Calculations on Sr2Au3As (Imm2) with r2SCAN, harmonic yield a min. optical phonon freq. at Γ (DFT-r2SCAN, neg. if imag.) of 32 cm-1, a highest Γ-point phonon frequency without LO-TO splitting (r2SCAN) of 177 cm-1, a minimum r2SCAN phonon frequency at cell-doubling zone-boundary points (negative if imaginary) of 34 cm-1, a wavenumber of the largest imaginary mode at the r²SCAN level (written as negative, 0 if absent) of 0 cm-1, a highest phonon frequency calculated with r2SCAN of 188 cm-1 and a mean vibrational frequency from the r²SCAN functional of 93 cm-1.

Calculations on RuP (P21/c) with r2SCAN, harmonic yield a min. optical phonon freq. at Γ (DFT-r2SCAN, neg. if imag.) of 80 cm-1, a highest Γ-point phonon frequency without LO-TO splitting (r2SCAN) of 474 cm-1, a minimum r2SCAN phonon frequency at cell-doubling zone-boundary points (negative if imaginary) of 59 cm-1, a wavenumber of the largest imaginary mode at the r²SCAN level (written as negative, 0 if absent) of 0 cm-1, a highest phonon frequency calculated with r2SCAN of 479 cm-1 and a mean vibrational frequency from the r²SCAN functional of 255 cm-1.

Calculations on Cu1 Hg1 I1 Te1 (Pna21) (element: Cu) with r2SCAN, harmonic yield a min. optical phonon freq. at Γ (DFT-r2SCAN, neg. if imag.) of 13 cm-1, a highest Γ-point phonon frequency without LO-TO splitting (r2SCAN) of 185 cm-1, a minimum r2SCAN phonon frequency at cell-doubling zone-boundary points (negative if imaginary) of 15 cm-1, a wavenumber of the largest imaginary mode at the r²SCAN level (written as negative, 0 if absent) of 0 cm-1, a highest phonon frequency calculated with r2SCAN of 186 cm-1 and a mean vibrational frequency from the r²SCAN functional of 90 cm-1.

With r2SCAN, harmonic, we obtain for As4 Be1 Si2 Zn1 (I-4) a min. optical phonon freq. at Γ (DFT-r2SCAN, neg. if imag.) of 102 cm-1, a highest Γ-point phonon frequency without LO-TO splitting (r2SCAN) of 509 cm-1, a minimum r2SCAN phonon frequency at cell-doubling zone-boundary points (negative if imaginary) of 73 cm-1, a wavenumber of the largest imaginary mode at the r²SCAN level (written as negative, 0 if absent) of 0 cm-1, a highest phonon frequency calculated with r2SCAN of 516 cm-1 and a mean vibrational frequency from the r²SCAN functional of 257 cm-1.

Calculations on Ca2 Hg1 S4 Zn1 (I-42m) (element: Zn) with r2SCAN, harmonic yield a min. optical phonon freq. at Γ (DFT-r2SCAN, neg. if imag.) of 39 cm-1, a highest Γ-point phonon frequency without LO-TO splitting (r2SCAN) of 296 cm-1, a minimum r2SCAN phonon frequency at cell-doubling zone-boundary points (negative if imaginary) of 20 cm-1, a wavenumber of the largest imaginary mode at the r²SCAN level (written as negative, 0 if absent) of 0 cm-1, a highest phonon frequency calculated with r2SCAN of 353 cm-1 and a mean vibrational frequency from the r²SCAN functional of 181 cm-1.

Calculations on Ge1 Mn1 Na2 O4 (Pc) with harmonic phonons (r2SCAN, with PBEsol+U's Born charges) yield a min. optical phonon freq. at Γ (DFT-r2SCAN, neg. if imag.) of 95 cm-1, a highest Γ-point phonon frequency without LO-TO splitting (r2SCAN) of 755 cm-1, a minimum r2SCAN phonon frequency at cell-doubling zone-boundary points (negative if imaginary) of 63 cm-1, a wavenumber of the largest imaginary mode at the r²SCAN level (written as negative, 0 if absent) of 0 cm-1, a highest phonon frequency calculated with r2SCAN of 782 cm-1 and a mean vibrational frequency from the r²SCAN functional of 328 cm-1.

With r2SCAN, harmonic, we obtain for N6 Zr5 (C2/m) a min. optical phonon freq. at Γ (DFT-r2SCAN, neg. if imag.) of 119 cm-1, a highest Γ-point phonon frequency without LO-TO splitting (r2SCAN) of 608 cm-1, a minimum r2SCAN phonon frequency at cell-doubling zone-boundary points (negative if imaginary) of 90 cm-1, a wavenumber of the largest imaginary mode at the r²SCAN level (written as negative, 0 if absent) of 0 cm-1, a highest phonon frequency calculated with r2SCAN of 608 cm-1 and a mean vibrational frequency from the r²SCAN functional of 345 cm-1.

Calculations on K1 Li1 O4 Zn3 (Cm) (element: K) with r2SCAN, harmonic yield a min. optical phonon freq. at Γ (DFT-r2SCAN, neg. if imag.) of 102 cm-1, a highest Γ-point phonon frequency without LO-TO splitting (r2SCAN) of 649 cm-1, a minimum r2SCAN phonon frequency at cell-doubling zone-boundary points (negative if imaginary) of 69 cm-1, a wavenumber of the largest imaginary mode at the r²SCAN level (written as negative, 0 if absent) of 0 cm-1, a highest phonon frequency calculated with r2SCAN of 683 cm-1 and a mean vibrational frequency from the r²SCAN functional of 303 cm-1.

With r2SCAN, harmonic, we obtain for Lu1 Ni4 P2 (P42/mnm) a min. optical phonon freq. at Γ (DFT-r2SCAN, neg. if imag.) of 98 cm-1, a highest Γ-point phonon frequency without LO-TO splitting (r2SCAN) of 373 cm-1, a minimum r2SCAN phonon frequency at cell-doubling zone-boundary points (negative if imaginary) of 72 cm-1, a wavenumber of the largest imaginary mode at the r²SCAN level (written as negative, 0 if absent) of 0 cm-1, a highest phonon frequency calculated with r2SCAN of 397 cm-1 and a mean vibrational frequency from the r²SCAN functional of 218 cm-1.

With r2SCAN, harmonic, we obtain for Pa3 Te1 (Pm-3m) (at: R) a min. optical phonon freq. at Γ (DFT-r2SCAN, neg. if imag.) of 112 cm-1, a highest Γ-point phonon frequency without LO-TO splitting (r2SCAN) of 167 cm-1, a minimum r2SCAN phonon frequency at cell-doubling zone-boundary points (negative if imaginary) of -31 cm-1, a wavenumber of the largest imaginary mode at the r²SCAN level (written as negative, 0 if absent) of -31 cm-1, a highest phonon frequency calculated with r2SCAN of 174 cm-1 and a lowest phonon frequency at the R point (r2SCAN, imaginary modes reported as negative) of -31 cm-1.

With r2SCAN, harmonic, we obtain for SmNiGa (P-62m) (element: Ni) a min. optical phonon freq. at Γ (DFT-r2SCAN, neg. if imag.) of 83 cm-1, a highest Γ-point phonon frequency without LO-TO splitting (r2SCAN) of 215 cm-1, a minimum r2SCAN phonon frequency at cell-doubling zone-boundary points (negative if imaginary) of 53 cm-1, a wavenumber of the largest imaginary mode at the r²SCAN level (written as negative, 0 if absent) of 0 cm-1, a highest phonon frequency calculated with r2SCAN of 221 cm-1 and a mean vibrational frequency from the r²SCAN functional of 125 cm-1.

Calculations on LaBi2O4Cl (P4/mmm) with r2SCAN, harmonic yield a min. optical phonon freq. at Γ (DFT-r2SCAN, neg. if imag.) of 52 cm-1, a highest Γ-point phonon frequency without LO-TO splitting (r2SCAN) of 517 cm-1, a minimum r2SCAN phonon frequency at cell-doubling zone-boundary points (negative if imaginary) of 15 cm-1, a wavenumber of the largest imaginary mode at the r²SCAN level (written as negative, 0 if absent) of 0 cm-1, a highest phonon frequency calculated with r2SCAN of 551 cm-1 and a mean vibrational frequency from the r²SCAN functional of 242 cm-1.

With r2SCAN, harmonic, we obtain for Mg2TaAlB8 (P6/mmm) a min. optical phonon freq. at Γ (DFT-r2SCAN, neg. if imag.) of 88 cm-1, a highest Γ-point phonon frequency without LO-TO splitting (r2SCAN) of 924 cm-1, a minimum r2SCAN phonon frequency at cell-doubling zone-boundary points (negative if imaginary) of 35 cm-1, a wavenumber of the largest imaginary mode at the r²SCAN level (written as negative, 0 if absent) of 0 cm-1, a highest phonon frequency calculated with r2SCAN of 934 cm-1 and a mean vibrational frequency from the r²SCAN functional of 510 cm-1.

Calculations on C5A3 (C5A3) with r2SCAN, harmonic yield a min. optical phonon freq. at Γ (DFT-r2SCAN, neg. if imag.) of 68 cm-1, a highest Γ-point phonon frequency without LO-TO splitting (r2SCAN) of 916 cm-1, a minimum r2SCAN phonon frequency at cell-doubling zone-boundary points (negative if imaginary) of 43 cm-1, a wavenumber of the largest imaginary mode at the r²SCAN level (written as negative, 0 if absent) of 0 cm-1, a highest phonon frequency calculated with r2SCAN of 945 cm-1 and a mean vibrational frequency from the r²SCAN functional of 419 cm-1.

With r2SCAN, harmonic, we obtain for Ag2 Hf1 Te3 (C2/m) a min. optical phonon freq. at Γ (DFT-r2SCAN, neg. if imag.) of 26 cm-1, a highest Γ-point phonon frequency without LO-TO splitting (r2SCAN) of 182 cm-1, a minimum r2SCAN phonon frequency at cell-doubling zone-boundary points (negative if imaginary) of 14 cm-1, a wavenumber of the largest imaginary mode at the r²SCAN level (written as negative, 0 if absent) of 0 cm-1, a highest phonon frequency calculated with r2SCAN of 188 cm-1 and a mean vibrational frequency from the r²SCAN functional of 102 cm-1.

With r2SCAN, harmonic, we obtain for antiperovskite La3PbC a min. optical phonon freq. at Γ (DFT-r2SCAN, neg. if imag.) of 65 cm-1, a highest Γ-point phonon frequency without LO-TO splitting (r2SCAN) of 222 cm-1, a minimum r2SCAN phonon frequency at cell-doubling zone-boundary points (negative if imaginary) of 28 cm-1, a wavenumber of the largest imaginary mode at the r²SCAN level (written as negative, 0 if absent) of 0 cm-1, a highest phonon frequency calculated with r2SCAN of 392 cm-1 and a mean vibrational frequency from the r²SCAN functional of 121 cm-1.